compound  case  method  remark  minimum pseudocubic lattice parameter [Å]  intermediate-length cell edge in the pseudocubic setting [Å]  longest pseudocubic lattice parameter [Å]
ZrO2 + 6.25 at.% Ni (cation basis), orthorhombic Pbca, antipolar, with 3.12% of O sites empty to balance the dopant charge  relaxed lattice parameters and positions (zero stress), one Zr30Ni2O62 SQS, no configurational averaging  LDA  not checked against measurements  4.976  5.044  5.185
ZrO2:Y,Ta (3.12 and 3.12 cat%, respectively) in the monoclinic P21/c phase  relaxed lattice parameters and positions (zero stress), one Zr30YTaO64 SQS, no configurational averaging  PBEsol  not checked against measurements  5.132  5.213  5.297